Hf3Au2N2 (R-3m) was studied in r2SCAN meta-GGA, where its average volume per atom equals 15.1 Å³ per atom. Li2TeF6 (P-31m) was studied in r2SCAN meta-GGA, where its average volume per atom equals 11.4 Å³ per atom. Within r2SCANh, Zn15Ti16SnO48 (R3) is found to have an average volume per atom of 10.4 Å³ per atom. Within r2SCAN meta-GGA, GdSiBO5 (P2_1/c) is found to have an average volume per atom of 10.8 Å³ per atom. RhBi4 (Ia-3d) was studied in r2SCAN+rVV10, where its average volume per atom equals 28.2 Å³ per atom. Pt4CdGa4Si3 (R3m) was studied in r2SCAN meta-GGA, where its average volume per atom equals 17.5 Å³ per atom. Within r2SCAN meta-GGA, YMgAl (P-62m) is found to have an average volume per atom of 23.7 Å³ per atom. Ba4Sc7HfZr4SbS23 (P1) was studied in r2SCAN+rVV10, where its average volume per atom equals 26.7 Å³ per atom. Within r2SCAN meta-GGA, Ba2ScCl7 (P4_2/m) is found to have an average volume per atom of 31.1 Å³ per atom. Within r2SCAN meta-GGA, Nb3Ag (Pm-3n) is found to have an average volume per atom of 17.8 Å³ per atom. Within optB86b-vdW, CuAu7(SeO3)8 (P-1) is found to have an average volume per atom of 15.6 Å³ per atom. Within r2SCAN meta-GGA, Nb7As2S14 (P2_1) is found to have an average volume per atom of 19.4 Å³ per atom. Mn2FeGe (F-43m) was studied in r2SCAN meta-GGA, where its average volume per atom equals 12.9 Å³ per atom. Rh2PtSnBi2 (P6_3/mmc) was studied in r2SCAN+rVV10, where its average volume per atom equals 20.6 Å³ per atom. Cu5S3 (R-3m) (no spin) was studied in r2SCAN meta-GGA, where its average volume per atom equals 16.5 Å³ per atom. Mg3Ta8Os3Ir5Al3Sn5 (R3m) was studied in r2SCAN meta-GGA, where its average volume per atom equals 17.9 Å³ per atom.